1. K2BaMgP2O8 (P-3m1), Bi_P defect, 1/6 substitution: r²SCAN (remark: doubtful) ΔE_sub 9.1 eV
2. Ra2ScWO6 (Fm-3m), V_Ra× defect, vs. pure elements, 40 atoms/cell: PBEsol formation enthalpy 3.0 eV
3. Ba2CN2BrI (Cm), N_Br× defect, supercell of 28 atoms: r²SCAN M_tot per cell 2 μ_B, largest local magnetic moment (spin contribution) 1.803 μ_B
4. (110)-oriented HfSnS3Se surface (Imm2), slab thickness = 10.4 Å: LDA E_vac − E_CBM 5.2 eV